Crystal & Space group & System & Theory & Result \\
\hline
ilmenite-type LiNbO3 & No. 148 & Li-site Hg, 1 out of 8 & MVS & net spin moment of the cell 0.998 μB; largest spin moment on one atom 0.298 μB \\
potassium scandium selenide KScSe2 & No. 160 & (11-20) facet, 13.8-Å-thick slab & DFT (PBEsol) & calculated band gap 1.39 eV \\